gas-phase dissociation GaMe2(OMe) → GaMe2 + OCH3
functional: PBE0-D3(BJ)//ωB97X-D3(BJ)
remark: not checked against measurements
ΔE_diss(0 K): 3.86 eV

gas-phase dissociation SiCl(NMe2)3 → Si(NMe2)3 + Cl
functional: r²SCAN-D4//ωB97X-D3(BJ)
remark: not checked against measurements
ΔE_diss(0 K): 4.94 eV

the gas-phase dissociation Sb(CF3)3 → Sb(CF3)2 + CF3
functional: ωB97M-V//ωB97X-D3(BJ)
remark: not checked against measurements
ΔE_diss(0 K): 2.37 eV

the gas-phase dissociation GeH3(SH) → GeH2(SH) + H
functional: ωB97M-V//ωB97X-D3(BJ)
remark: not checked against measurements
ΔE_diss(0 K): 3.41 eV

dissociation of SbH2(SiH3) into SbH(SiH3) and H in the gas phase
functional: B2GP-PLYP-D3(BJ)//ωB97X-D3(BJ)
remark: not checked against measurements
ΔE_diss(0 K): 2.68 eV

dissociation of MnBr2 into MnBr and Br in the gas phase
functional: r²SCAN-D4//ωB97X-D3(BJ)
remark: not checked against measurements
ΔE_diss(0 K): 3.94 eV

Co(SiH3) → Co + SiH3 (gas phase)
functional: r²SCAN-D4//ωB97X-D3(BJ)
remark: not checked against measurements
ΔE_diss(0 K): 2.40 eV

dissociation of TeI4 into TeI3 and I in the gas phase
functional: PBE0-D3(BJ)//ωB97X-D3(BJ)
remark: not checked against measurements
ΔE_diss(0 K): 1.15 eV

Ir(OH) → Ir + OH (gas phase)
functional: r²SCAN-D4//ωB97X-D3(BJ)
remark: not checked against measurements
ΔE_diss(0 K): 3.50 eV

gas-phase dissociation Mo(NtBu)H → Mo(NtBu) + H
functional: r²SCAN-D4//ωB97X-D3(BJ)
remark: not checked against measurements; a ground state's spin is unsure
ΔE_diss(0 K): 3.37 eV

gas-phase dissociation SiPh(OMe)3 → Si(OMe)3 + Ph
functional: B2GP-PLYP-D3(BJ)//ωB97X-D3(BJ)
remark: not checked against measurements
ΔE_diss(0 K): 4.61 eV

dissociation of CoH2 into CoH and H in the gas phase
functional: r²SCAN-D4//ωB97X-D3(BJ)
remark: not checked against measurements
ΔE_diss(0 K): 2.26 eV

the gas-phase dissociation AsCl2(NEt2) → AsCl(NEt2) + Cl
functional: ωB97M-V//ωB97X-D3(BJ)
remark: not checked against measurements
ΔE_diss(0 K): 3.31 eV

the gas-phase dissociation FeBr(CO)3 → FeBr(CO)2 + CO
functional: r²SCAN-D4//ωB97X-D3(BJ)
remark: not checked against measurements; a ground state's spin is unsure
ΔE_diss(0 K): 1.33 eV

dissociation of BClBr into BBr and Cl in the gas phase
functional: r²SCAN-D4//ωB97X-D3(BJ)
remark: not checked against measurements
ΔE_diss(0 K): 3.97 eV

gas-phase dissociation PhCHO → C7H5O (SMILES O=[C]c1ccccc1) + H, parent molecule: benzaldehyde
functional: PBE0-D3(BJ)//ωB97X-D3(BJ)
remark: not checked against measurements
ΔE_diss(0 K): 3.73 eV